Computed values

formula & symmetry & system & measured & theory & remark & result \\
\hline
Ti4ZnN3 & P63/mmc & Al substituting for Zn, 25% Al & - & PBEsol & - & average DOS within approximately ±0.4 eV of the Fermi level 0.422 states/eV per atom \\
SrGeF$_6$ (strontium hexafluorogermanate) & Fm-3m, cubic & (110) surface plane, 11.9 Å film & - & r²SCAN+SOC & - & computed band gap E$_g$ 5.80 eV \\
Ca5 La1 N4 & C2/m, monoclinic & - & - & HSE06 & doubtful: it includes the strain energy of another functional's geometry & E$_{form}$ -0.79 eV per atom \\
Zr2O & P312 & neutral O vacancy (site 1 of 5), 36-atom cell & - & HISS & - & average DOS within approximately ±0.4 eV of the Fermi level 0.267 states/eV per atom \\
In1 Ni3 S2 Sn1 & R-3m, rhombohedral & - & - & optB86b-vdW & - & average DOS within approximately ±0.4 eV of the Fermi level 0.494 states/eV per atom \\
Pt2Cu5 & C2/c & (001) surface, 17.0 Å film & - & PBEsol & - & work function 4.81 eV \\
O2 Sc4 Sn3 Y2(101) surface & I4/mmm, tetragonal & 4.3 Å film & - & r2SCAN & - & work function 2.90 eV \\
Ge1 In2 S1 & I-42d, tetragonal & - & - & TASK & - & effective mass of electrons 0.07 m0 \\
Al4 In2 N3 P3 & P3m1, trigonal & - & - & r2SCAN & - & a 3.628 Å; lattice parameter c 17.82 Å \\
Mo1 Ta1 W1(100) surface & I4mm, tetragonal & 12.7 Å film & - & r2SCAN & - & surface formation energy 3.90 J/m2 \\
ScHfIr2 & - & (100) film, about 9 Å thick ({110} on the underlying cubic axes) & - & LDA & - & work function 4.46 eV \\
B1 Ni2 Rh4 Ti2(101) surface & I4/mmm, tetragonal & 4.4 Å film & - & r²SCAN+rVV10 & - & work function 5.18 eV \\
Al9 Mo1 Nb1 Ta1 & Cm, monoclinic & neutral Al vacancy (next to 8 Al, 3 Mo and 1 Ta), 36-atom cell & - & r²SCAN+rVV10 & - & average DOS within approximately ±0.4 eV of the Fermi level 0.195 states/eV per atom; M$_{tot}$ per cell 0.000 μB; largest atomic spin magnetic moment 0.000 μB \\
As1 La8 P3 Te4 & R-3m, rhombohedral & - & - & r2SCAN & - & a 8.791 Å; lattice parameter c 22.35 Å \\
Au2 Cu1 Pd5 & I4/mmm, tetragonal & neutral antisite Cu on the Au sublattice, 32-atom cell, from the pure elements & - & HSE06 & doubtful: it includes the strain energy of another functional's geometry & E$_{form}$ -0.04 eV \\
Ir2 Mg1 O6(001) surface & P4$_2$/mnm, tetragonal & 4.6 Å film & - & HSE06 & - & average DOS within approximately ±0.2 eV of the Fermi level 0.650 states/eV per atom \\
awaruite (Ni$_3$Fe) & - & - & ordered moment 3.1 μB (single crystal, for Fe, 300 K, atomically ordered, neutron scattering) & r2SCAN & - & average DOS within approximately ±0.2 eV of the Fermi level 0.589 states/eV per atom; ⟨v$_F$⟩ 3.892 10⁵ m/s; spin polarization P close to the Fermi level -55.35 %; largest atomic spin magnetic moment 3.212 μB \\
Al5 As1 Se2 Te2 & Immm, orthorhombic & - & - & PBEsol & - & incompressibility 65 GPa \\
ordered Sn$_{1.5}$GeSi$_{0.5}$N$_4$ & R3m, rhombohedral & neutral N vacancy (site 4 of 4), 56-atom cell & - & HSE06 & doubtful & M$_{tot}$ per cell 1 μB \\
Ga5Al3N6As2 & P3m1 & - & - & HSE12s & - & average DOS within approximately ±0.4 eV of the Fermi level 0.081 states/eV per atom \\
P2WO8 & C2/m & Si substituting for P (site 2 of 2), 1 in 8 & - & GW (G0W0@r²SCAN) & doubtful & computed maximum gap around the Fermi energy 3.137 eV \\
ordered Hf$_{0.2}$Zr$_{0.2}$Ti$_{0.6}$N & R3m, rhombohedral & N-site C (site 3 of 5), 5% C & - & PBEsol & - & average DOS within approximately ±0.4 eV of the Fermi level 0.358 states/eV per atom \\
Ca1 I3 Tl1 & P2$_1$/m, monoclinic & two-dimensional crystal, 2 layers & - & r²SCAN+rVV10 & - & EA 2.58 eV \\
Po1 Ti1 & P6$_3$/mmc, hexagonal & - & - & LDA & - & average DOS within approximately ±0.4 eV of the Fermi level 0.894 states/eV per atom \\
Ag2 Cu4 Pt1(11-20) surface & R3m, rhombohedral & 5.4 Å film & - & MACE-MPA-0 (machine-learned potential) & - & surface formation energy 1.22 J/m2 \\
Ba2 Ga1 Sr1(110) surface & P4/mmm, tetragonal & 5.8 Å film & - & PET-OMAD-S (machine-learned potential) & - & surface formation energy 0.31 J/m2 \\
As4 In7 P2 Sb1 & R3m, rhombohedral & - & - & PBEsol & doubtful: it relaxed to a cell whose proportions differ from the given one's by over 8% & computed HOMO-LUMO gap 0.000 eV \\
Co8 Mn3 Si5 & Pm-3m, cubic & Mn-site Fe, 1 in 6 & - & r2SCAN & - & a 5.573 Å; average bond length at the dopant site (8 nearest neighbors) 2.405 Å; per-atom volume change ΔV/V$_0$ 0.082 % \\
Cu4 Ni1 Rh3 & Cmmm, orthorhombic & - & - & PBEsol & - & average distance d$_{avg}$ from Cu to the 12 nearest atoms 2.585 Å \\
Cs3 K1 Rb2 S6 & Imm2, orthorhombic & - & - & MACE-MPA-0 (machine-learned potential) & - & VRH shear modulus G 5.35 GPa; VRH Young's modulus 14.30 GPa; highest Γ-point phonon frequency of the simulation cell 486.1 cm-1; excess enthalpy over a mechanical mixture of Imm2 CsRbS$_2$ and Imm2 CsKS$_2$ -0.154 meV/atom; Voigt-Reuss-Hill Poisson ratio ν$_{VRH}$ 0.336; longitudinal sound velocity v$_l$ (polycrystalline) 2.817 km/s \\
tetragonal STO & - & Ti-site Ir, 1 in 8 & - & r²SCAN+D3(BJ)-ATM & - & M$_{tot}$ per cell 1 μB; largest atomic spin magnetic moment 0.506 μB \\
Al2 Mo5 Ru1 & P-4m2, tetragonal & neutral antisite Al on the Ru sublattice, 32-atom cell & - & r2SCAN & - & average DOS within approximately ±0.4 eV of the Fermi level 0.517 states/eV per atom \\